Simulation summary

Task: estimate the HSE06 result for Ag6Cu (space group R-3).
Answer: density of states within about 0.2 eV of the Fermi level 0.225 states/eV per atom

Q: What does HSE06 give for the (110) surface of TiVMoCo (space group F-43m) (6.3 Å film)?
A: The density of states within about 0.2 eV of the Fermi level is 0.617 states/eV per atom.

Task: estimate the PBEsol result for the (101) surface plane of CaAu4Ag2 (space group I4/mmm) (film 4.3 angstroms in thickness).
Answer: density of states within about 0.2 eV of the Fermi level 0.349 states/eV per atom

Q: What does PBEsol give for the (11-20) surface plane of Sc3S2 (space group R-3m) (film 5.3 angstroms in thickness)?
A: The density of states within about 0.2 eV of the Fermi level is 1.046 states/eV per atom.

Task: estimate the PBEsol result for the (100) surface of Ti8In (space group I4/mmm) (8.9 Å film).
Answer: density of states within about 0.2 eV of the Fermi level 1.657 states/eV per atom

Q: What does r²SCAN+SOC give for Mg6AuBi2 (space group P-62m)?
A: The density of states within about 0.2 eV of the Fermi level is 0.165 states/eV per atom.

Q: What does HSE06 give for the (001) surface plane of EuPtGe (space group P2_13) (film 9.7 angstroms in thickness)?
A: The density of states within about 0.2 eV of the Fermi level is 0.339 states/eV per atom, the spin polarisation near the Fermi level is 15.66 % and the largest spin moment on one atom is 6.970 μB.

Task: estimate the v2-sregTM result for BaPd2Al (space group Pmmn).
Answer: density of states within about 0.2 eV of the Fermi level 0.382 states/eV per atom

Task: estimate the r²SCAN result for a (010) thin film of TiIr (~8 Å slab cut parallel to {110} of the tetragonal parent structure, with Co occupying the outermost Ir sites).
Answer: density of states within about 0.2 eV of the Fermi level 0.963 states/eV per atom

Q: What does r²SCAN-L give for TaNbC2 (space group P4/nmm)?
A: The density of states within about 0.2 eV of the Fermi level is 0.339 states/eV per atom.

Task: estimate the r²SCAN result for the (11-20) surface of IrCo2NiGa4 (space group R-3m) (10.3 Å film).
Answer: density of states within about 0.2 eV of the Fermi level 0.357 states/eV per atom, spin polarisation near the Fermi level -7.65 % and largest spin moment on one atom 1.505 μB

Q: What does v2-sregTM give for the (100) surface plane of Pt4NiGa (space group Cmmm) (film 7.8 angstroms in thickness)?
A: The density of states within about 0.2 eV of the Fermi level is 0.818 states/eV per atom, the spin polarisation near the Fermi level is -30.92 % and the largest spin moment on one atom is 0.859 μB.

Task: estimate the PBEsol+SOC result for the (10-10) surface plane of Fe (space group P6/mmm) (film 4.5 angstroms in thickness).
Answer: density of states within about 0.2 eV of the Fermi level 1.189 states/eV per atom, largest spin moment on one atom 2.777 μB and largest orbital moment on one atom, in size 0.077 μB

Task: estimate the PBEsol result for a (110) film of Zr3Se (about 8 Å thick).
Answer: density of states within about 0.2 eV of the Fermi level 1.065 states/eV per atom

Task: estimate the LDA result for a (0001) thin film of Ir3Rh (~11 Å thick, outermost Ir replaced by Zn) (remark: doubtful).
Answer: density of states within about 0.2 eV of the Fermi level 0.934 states/eV per atom

Task: estimate the HSE06 result for the (100) surface plane of TiTaMo4 (space group Cmmm) (film 8.9 angstroms in thickness) (remark: doubtful).
Answer: density of states within about 0.2 eV of the Fermi level 0.643 states/eV per atom